Calculated properties

DFT-r2SCAN run on Rb4CaU3O12 (space group Im-3m) finished: average Bader charge of Rb = 0.85 e, average Bader charge of Ca = 1.64 e, average Bader charge of U = 2.98 e, average Bader charge of O = -1.16 e
DFT-r2SCAN run on Ca2Cu4AgGe3 (space group P-4m2) finished: germanium 4p occupation number per atom = 3.7, EF-referenced center of mass of the occupied Ge 4p partial DOS = -2.84 eV
r2SCAN+rVV10 shifted to the HSE06 gap run on SeS (space group C2) finished: calculated blueshift of the absorption onset from the bandgap = 0.27 eV, photon energy at which the direct absorption coefficient reaches 10 μm⁻¹ = 2.50 eV, 589 nm absorption coefficient due to k-conserving transitions = 0.00 per μm, ideal solar cell efficiency η (thickness L = 0.5 μm, direct absorption) = 11.4 %
DFT-r2SCAN run on Y7Pd2Pt2 (space group Imm2) finished: atomic volume = 25.6 A^3/atom
DFT-r2SCAN run on K2C2O4·H2O (space group C2/c) finished: stiffness coefficient c46 = -6.2 GPa
DFT-r2SCAN run on Ba4Sc3UO12 (space group Im-3m) finished: E_form = -3.39 eV atom⁻¹
DFT-r2SCAN run on Lu2Mo3O12 (space group C2/c) finished: bandgap pressure coefficient αP = 9.8 meV/GPa, calculated hydrostatic deformation potential of the gap (dE_g/dlnV) = -0.83 eV, calculated dE_g^dir/d ln V = -0.51 eV, K = 84.2 GPa
r2SCAN+rVV10 run on AgPbOBr (space group P4/nmm) finished: minimum Pb–O interatomic distance = 2.30 Å, minimum Ag–Br interatomic distance = 2.79 Å
DFT-r2SCAN run on CdBeSe2 (space group I-42d) finished: mh (∥ ab) = 0.75 m_e, hole effective mass along the c axis = 0.64 m_e
r2SCAN+U run on AlV2F9 (space group P-3m1) finished: atomic volume = 13.5 A^3/atom
DFT-r2SCAN run on ScRuB4 (space group Pbam) finished: scandium 3d occupation number per atom = 1.7, EF-referenced center of mass of the occupied Sc 3d partial DOS = -3.59 eV, ruthenium 4d occupation number per atom = 7.0, EF-referenced center of mass of the occupied Ru 4d partial DOS = -3.61 eV, boron 2p occupation number per atom = 2.5, EF-referenced center of mass of the occupied B 2p partial DOS = -5.14 eV
DFT-r2SCAN run on LiPaIr (space group P4/nmm) finished: E_form = -0.71 eV atom⁻¹
DFT-r2SCAN run on CaMg9Ag3 (space group C2/m) finished: resistivity–mean free path product along the worst axis = 15.2 ×10⁻¹⁶ Ω m²
r2SCAN+rVV10 run on LaBiS3 (space group P21/m) finished: electron effective mass along the b axis = 0.39 m_e, me* (⊥ bc) = 0.70 m_e, electron effective mass along c = 1.6 m_e
DFT-r2SCAN run on Ca4SiP4 (space group P42/nmc) finished: incompressibility = 60 GPa
DFT-r2SCAN run on La4Pd12In (space group Im-3m) finished: Im ε_inter at ħω = 0.5 eV = 34, Im ε_inter at ħω = 0.75 eV = 35, Im ε_inter at ħω = 1 eV = 30, Im ε_inter at ħω = 1.25 eV = 20, Im ε_inter at ħω = 1.5 eV = 16, Im ε_inter at ħω = 2 eV = 18
DFT-r2SCAN run on Y11Ta5O28 (space group C2/m) finished: bandgap pressure coefficient αP = 1.6 meV/GPa, calculated hydrostatic deformation potential of the gap (dE_g/dlnV) = -0.29 eV, K = 180 GPa
DFT-r2SCAN run on PrErS3 (space group P21/m) (remark: 4f levels left out) finished: calculated Eg (direct) = 0.95 eV
DFT-HSE06 run on CsGdW2O8 (space group P-3m1) finished: calculated energy band gap = 6.12 eV
DFT-r2SCAN run on Mg5Zr (space group C2/m) finished: width of the hyperbolic frequency range = 0.00 eV, mean imaginary dielectric constant ε₂ due to interband transitions at wavelengths of 800 to 2500 nm = 48
r2SCAN shifted to the HSE06 gap run on LiBaIrF6 (space group P312) finished: n∞ = 1.54, high-frequency relative permittivity = 2.36, index of refraction n for 589 nm light = 1.55, long-wavelength refractive-index anisotropy = 0.005, birefringence value (Δn) at λ = 589 nm = 0.005, Abbe number (νd) = 71
r2SCAN+rVV10 run on RbSO2Br (space group Pmmn) finished: stiffness coefficient c44 = 5.9 GPa, stiffness coefficient c55 = 1.2 GPa, stiffness coefficient c66 = 6.0 GPa
DFT-r2SCAN run on Mg2Pd6H (space group Fm-3m) finished: palladium 4d occupation number per atom = 9.5, EF-referenced center of mass of the occupied Pd 4d partial DOS = -2.58 eV, hydrogen 1s occupation number per atom = 1.1, EF-referenced center of mass of the occupied H 1s partial DOS = -7.11 eV
r2SCAN+rVV10 run on C24H38Br2NiO2P2 (space group P-1) finished: incompressibility = 12 GPa